Ta at the In position (Ta_{In}) in bixbyite diindium trioxide (Ia-3) (24d Wyckoff site with 6 oxygen neighbors, average site–O distance 2.19 Å) was studied in DD-RSH-CAM, where its shortest Ta–O bond length, q = +2 equals 1.95 Å and its tantalum displacement from the lattice site in the +2 charge state equals 0.01 Å.
Interstitial Ta (Ta_{i}) in alpha-quartz germanium(IV) oxide was studied in hybrid DFT (HSE06) (remark: the guest may have taken a host atom's site; this charge state isn't settled), where its shortest Ta–O bond length, q = +4 equals 1.83 Å, its shortest Ta–O bond length, q = +3 equals 1.80 Å and its shortest Ta–O bond length, q = +1 equals 1.81 Å.
Within DD-RSH-CAM, interstitial Ta (Ta_{i}) in ordered Hf0.5Zr0.5O2 (Cmmm) is found to have a shortest Ta–O bond length, q = +5 of 1.92 Å, a shortest Ta–O bond length, q = +4 of 1.96 Å, a shortest Ta–O bond length, q = +3 of 1.99 Å, a shortest Ta–O bond length, q = +2 of 2.09 Å, a shortest Ta–O bond length, q = +1 of 2.16 Å and a shortest Ta–O bond length, q = 0 of 2.16 Å.
Within DD-RSH-CAM, interstitial Ta (Ta_{i}) in hexagonal lanthanum sesquioxide is found to have a shortest Ta–O bond length, q = +5 of 1.97 Å, a shortest Ta–O bond length, q = +3 of 2.17 Å, a shortest Ta–O bond length, q = +2 of 2.21 Å and a shortest Ta–O bond length, q = +1 of 2.24 Å.
Within DD-RSH-CAM, interstitial Ta (Ta_{i}) in dysprosium sesquioxide (Ia-3) is found to have a shortest Ta–O bond length, q = +5 of 1.97 Å, a shortest Ta–O bond length, q = +4 of 2.02 Å, a shortest Ta–O bond length, q = +3 of 2.11 Å, a shortest Ta–O bond length, q = +2 of 2.19 Å, a shortest Ta–O bond length, q = +1 of 2.23 Å and a shortest Ta–O bond length, q = 0 of 2.27 Å.
Within hybrid DFT (HSE06), interstitial Ta in rutile TiO2 (P42/mnm) (remark: the guest may have taken a host atom's site; this charge state isn't settled) is found to have a shortest Ta–O bond length, q = +5 of 1.87 Å, a shortest Ta–O bond length, q = +4 of 1.87 Å and a shortest Ta–O bond length, q = +3 of 1.88 Å.
Interstitial Ta in monoclinic ZrO2 (P21/c) was studied in hybrid DFT (HSE06), where its shortest Ta–O bond length, q = +5 equals 1.89 Å, its shortest Ta–O bond length, q = +4 equals 1.95 Å, its shortest Ta–O bond length, q = +3 equals 1.94 Å, its shortest Ta–O bond length, q = +2 equals 2.07 Å and its shortest Ta–O bond length, q = +1 equals 2.10 Å.
Within hybrid DFT (HSE06), interstitial Ta (Ta_{i}) in ferroelectric lithium metaniobate (R3c) (remark: this charge state isn't settled) is found to have a shortest Ta–O bond length, q = +3 of 2.00 Å and a shortest Ta–O bond length, q = +1 of 2.02 Å.
Within DFT (r2SCAN), interstitial Ta (Ta_{i}) in alpha-gallium sesquioxide is found to have a shortest Ta–O bond length, q = +5 of 1.86 Å and a shortest Ta–O bond length, q = +3 of 1.90 Å.
Within DD-RSH-CAM, interstitial Ta (Ta_{i}) in tetragonal lead(II) titanate (P4mm) (remark: the guest may have taken a host atom's site; this charge state isn't settled) is found to have a shortest Ta–O bond length, q = +5 of 1.81 Å, a shortest Ta–O bond length, q = +4 of 1.81 Å, a shortest Ta–O bond length, q = +3 of 1.81 Å and a shortest Ta–O bond length, q = +2 of 1.80 Å.
Ta at the Ga position (Ta_{Ga}) in IGZO (R3m) was studied in hybrid DFT (HSE06), where its shortest Ta–O bond length, q = +2 equals 1.88 Å and its tantalum displacement from the lattice site in the +2 charge state equals 0.01 Å.